Compound	Case	Functional	Remark	⁷¹Ga QCC (C_Q) [MHz]
underdense amorphous InGaZnO₄ of density 5.53 g/cm³	Ga atom (bonded to 4 O at 1.85 to 1.92 Å), quenched sample no. 2, free of defects	r2SCAN with semicore states	such values missed their lab check; a learned potential made the glass	-15.5